Computed values

compound	symmetry	case	method	result
VCr2SiC4	No. 156	-	HSE06	atomic volume 10.2 Å³ per atom
HfZrMn4	F-43m	+1% uniaxial strain along [110]	PBEsol	crystallographic density D_x 9.849 g/cm³; average nearest-neighbor distance ⟨d_NN⟩ 2.573 Å; minimum first-shell distance around Zr 2.849 Å; maximum first-shell bond length around zirconium 3.002 Å; average transverse strain -0.367 %
MgOCl	No. 12	-	MACE-MPA-0+D3(BJ) (machine-learned potential)	wavenumber of the lowest-lying optical phonon at the Brillouin zone centre (negative if imaginary) 54.73 cm-1
delta-AuSn	-	-	SG4	DOS within ~0.2 eV of E_F 0.320 states/eV per atom; mean carrier speed at the Fermi energy 11.35 10⁵ m/s
VFeO3	R3	-	PBEsol	theoretical bandgap energy 0.00 eV
Rb2MgSiSe4	No. 121	lattice parameters set to Rb2MgSiS4 values	r²SCAN	theoretical smallest valence-to-conduction band gap at the same k-point 3.376 eV
TaNbMo2	P4/mmm	-	rSCAN	formation enthalpy -0.17 eV atom⁻¹
CaF2-type nickel disilicide	-	(111)-plane biaxial strain: +2.4%	PBEsol	basal-plane resistivity scaling figure of merit (ρ_0λ) 11.23 10⁻¹⁶ Ω m²; ρλ figure of merit for c-axis transport 14.07 10⁻¹⁶ Ω m²; energy relative to the unstrained structure 12.17 meV per atom; average in-plane stress (tensile positive) 6.207 GPa